Simulation summary

According to r2SCAN+rVV10, the reaction O-Co(C5H5)* + NH3 → O-Co(NH2)* + CpH (co-reactant's ligand exchange; following O-H* + CoCp2 → O-Co(C5H5)* + CpH; the grafted Co is bonded to one O and one OH of the surface) on low-cristobalite SiO2(101) with 4.9 single silanol groups per square nanometre (1.63 nm² supercell) (remark: the reference surface isn't in its lowest form) has a ZPE contribution to the surface reaction barrier Ea, referenced to the adsorbed reactant of -0.09 eV.
At the r2SCAN+rVV10 level, the reaction GaCl3(g) → GaCl2* + Cl* (dissociative adsorption; GaCl2 goes to the As atom and Cl to the Ga atom) at two bonded surface atoms (bare Ga and bare As) on bare GaAs(110) surface (1.35 nm² supercell) shows a ZPE contribution to the surface reaction barrier Ea, referenced to the adsorbed reactant of -0.01 eV, a change in the transition-state energy on including ZPE, versus separated reactants of 0.01 eV, a zero-point vibrational contribution to ΔE_ads in the pre-reaction state of 0.02 eV and a zero-point energy correction to the reaction energy from the separated reactants to the product of 0.02 eV.